Calculated properties

| compound | case | method | remark | result |
|---|---|---|---|---|
| V_O near the SiO2/4H-SiC(11-20) interface | 0.0 Å into the amorphous SiO2 from interface 1, total charge 0, reaction: Si-Si + H2O → Si-OH + H-Si | r2SCAN+rVV10 | one path at one site in one model; an end point may not be fully relaxed; may include a change elsewhere in the stack; not checked against measurements | ΔE‡ (forward) 1.32 eV; barrier height for the reverse reaction 1.67 eV; reaction energy -0.35 eV |
| a Si dangling bond (backed by three Si) near the interface of SiO2 on Si(001) (model 3) | 0.8 Å into the Si from interface 2, total charge 0, reaction: Si• + H2 → Si-H + H | HSE06 | one path at one site in one model; this method missed its lab check | ΔE‡ (forward) 1.09 eV |
| threefold-coordinated N with a dangling bond (bonded to two Si and one Ga) near Si3N4/GaN interfaces on polar GaN faces | 1.5 Å into the amorphous Si3N4 from interface 1, the Ga face, (0001), of GaN against Si3N4, total charge 0, reaction: N-H + H′2 → N-H′ + HH′ | HISS | one path at one site in one model; not checked against measurements | ΔE‡ (forward) 1.59 eV; barrier height for the reverse reaction 1.59 eV; reaction energy 0.00 eV |
| a Si dangling bond (backed by two Si and one O) near the interface of HfO2/SiO2 on Si(001) | 0.5 Å into the Si from interface 4, the lower (001) face of Si against SiO2, total charge 0, reaction: Si-F → bare Si + F in a nearby bond | RPBE | one path at one site in one model; the bonds that change differ from those named; not checked against measurements | ΔE‡ (forward) 2.54 eV; barrier height for the reverse reaction 0.48 eV; reaction energy 2.06 eV |
| a regular Ga-O bond near the interface of amorphous HfO2 on amorphous InGaZnO4 | 1.4 Å into the amorphous InGaZnO4 from interface 1, total charge 0, reaction: among the atoms of Ga-O + HF, a step that breaks Ga-O, In-O, In-O, In-O, In-F, In-O, In-O, Zn-O, Zn-O, O-Hf, O-Hf and Hf-O and forms Ga-F, Ga-O, Ga-O, Ga-O, In-O, In-O, In-O, In-O, Zn-O, O-Hf, Hf-O, Hf-O and Hf-H | HSE06 | one path at one site in one model; a more direct path may be much lower; may include a change elsewhere in the stack; not checked against measurements | ΔE‡ (forward) 1.27 eV; barrier height for the reverse reaction 0.15 eV |
| a Si dangling bond (backed by two Si and one O) near the interface of SiO2 on Si0.75Ge0.25(001) strained to Si | 0.7 Å into the Si0.75Ge0.25 from interface 2, total charge 0, reaction: Si-H → bare Si + H in a nearby bond | HISS | one path at one site in one model; the same calculation in HSE06 missed its lab check | ΔE‡ (forward) 3.24 eV; barrier height for the reverse reaction 0.84 eV; reaction energy 2.40 eV |
| Ge dangling-bond defect of the Ge_2O≡Ge type near the interface of GeO2 on Ge(001) | 0.9 Å into the Ge from interface 1, total charge +1, reaction: Ge-H + H in a bond of the channel → bare Ge + H2 | HSE06 | one path at one site in one model; more than one step, with one saddle converged; not checked against measurements | ΔE‡ (forward) 1.25 eV; barrier height for the reverse reaction 1.20 eV |